{"formula": "Ti2Cu3", "sg": "P4/nmm", "xc": "r2SCAN+rVV10, from the optical spectrum", "ħω_p (Drude) [eV]": 3.04}
{"formula": "rocksalt NY", "sg": "Fm3̄m", "xc": "r2SCAN", "electron density-of-states effective mass [m₀]": 0.65, "valence-band DOS effective mass [m₀]": 1.29, "electron effective mass in the lightest direction [m₀]": 0.23, "maximum directional electron effective mass [m₀]": 0.23, "splitting between the spin-up and spin-down conduction band minima [eV]": 0.00, "minimum VB1–VB2 splitting over states near the VBM [eV]": 0.00}
{"formula": "Zr₅Si₃ (zirconium silicide)", "sg": "I4/mcm", "case": "(211)-oriented surface", "xc": "r2SCAN", "surface energy γ [J/m^2]": 2.0}
{"formula": "BaYZn₂Ge₂ (barium yttrium zinc germanide)", "sg": "P3̄m1", "xc": "r2SCAN", "calculated density [g cm⁻³]": 5.88, "formation energy ΔEcp relative to the most competing phases [meV per atom]": 27, "cohesive energy per atom [eV atom⁻¹]": 3.47, "DOS(EF) [per eV per atom]": 0.61}